Simulation summary

We ran DFT (PBEsol) on a 2D slab of Bi2OS2 and found that its electron affinity χ is 4.08 eV.
When FeCoMnNi in Pmmm, No. 47 (-2% [100] uniaxial strain) is calculated with DFT-LDA, the theoretical E_g is 0.00 eV.
When ScInGaAlN4 in P1 (P1 order with 56% unlike pairs) is calculated with DFT (PBE), the crystallographic density D_x is 4.937 g/cc, the average distance from each atom to its closest neighbor is 1.981 Å, the unit-cell parameter a is 6.325 Å, the b is 6.728 Å and the unit-cell parameter c is 8.594 Å.
When KLaHf2O6 in P4/mmm is calculated with MACE-MPA-0 (machine-learned potential), the lowest zone-centre optic mode frequency (negative when imaginary) is -68.71 cm-1.
When wurtzite GaP in P63mc (at 1.5 GPa) is calculated with GFN1-xTB (tight binding), the H − H(P63/mmc) is -356.9 meV/atom.
We ran DFT (PBEsol) on ordered In0.5Ga0.5O in Pna2_1, No. 33 and found that its theoretical E_g is 0.85 eV.
We ran r2SCAN meta-GGA on TaCrC2 in P4/mmm, No. 123 and found that its electronic density of states near the Fermi level (within about 0.2 eV) is 0.212 states/eV per atom, its Fermi-surface average of v_F is 5.998 10⁵ m/s, its degree of spin polarisation around E_F is 20.60 % and its maximum spin magnetic moment on a single atom is 2.292 μ_B.
When ordered Hf0.25Ti0.75C in C2/m, No. 12 is calculated with TPSS (remark: doubtful: it includes the strain energy of another functional's geometry), the ΔH_f is -1.00 eV per atom.
We ran mBJ on ZnIn6SiN8 in P3m1 and found that its electron effective mass is 0.13 m₀.
We ran SevenNet-l3i5+D3(BJ) (machine-learned potential) on a 2D slab of ordered AlSe0.5S0.5 (remark: without LO-TO splitting) and found that its maximum zone-center phonon frequency (no LO-TO splitting) is 543 cm-1.
We ran DFT-LDA on a sheet of MoReSe4 (+1.6% uniaxial strain in its plane, at right angles to a shortest lattice vector, other dimensions held) and found that its E_vac − E_F is 4.66 eV.
As measured, TlCl (CsCl structure, Pm-3m) has a band gap of 3.25 eV (4.2 K, indirect, X6+ to R6-). We ran HSE06@PBE on TlCl (thallium(I) chloride) in Fm-3m, No. 225 and found that its theoretical E_g is 3.25 eV.